{"compound": "CaCd3O2S2", "space_group": "Pmm2", "method": "HSE06 hybrid DFT", "mean nearest-neighbour (NN) separation for cadmium [Å]": 2.224}
{"compound": "Ba2IrNiZn6", "space_group": "R-3m", "method": "DFT (PBEsol)", "lowest Γ-point phonon frequency excluding acoustic modes (imaginary reported as negative) [1/cm]": 41.74}
{"compound": "tetragonal Hf4TaN4(001) surface", "space_group": "#87", "system": "9.1 Å thick", "method": "SCAN+rVV10", "work function [eV]": 3.12}
{"compound": "monoclinic ordered In0.8Al0.2N(010) surface", "space_group": "#8", "system": "5.1 Å thick", "method": "DFT (PBEsol)", "theoretical band-gap energy [eV]": 0.54}
{"compound": "tetragonal Cu7GaSi2", "space_group": "#139", "system": "lead substituting for gallium, 1 of 5 replaced", "method": "HSE06 hybrid DFT", "density of electronic states g(E) within roughly 0.4 eV on either side of the Fermi level [states/eV per atom]": 0.246}
{"compound": "tetragonal TiTe", "space_group": "#129", "system": "neutral titanium vacancy, 32-atom supercell", "method": "r2SCAN+D3(BJ)", "density of electronic states g(E) within roughly 0.4 eV on either side of the Fermi level [states/eV per atom]": 0.534}
{"compound": "trigonal ordered In0.5Al0.5As0.5Sb0.5", "space_group": "#156", "system": "neutral antisite aluminum on the arsenic sublattice, 36-atom supercell", "method": "CAM-B3LYP", "maximum local spin moment [μ_B]": 0.163}
{"compound": "HfSn2S4Se2", "space_group": "C2/m", "system": "sheet, 1 layer", "method": "BEEF-vdW", "EA [eV]": 5.84}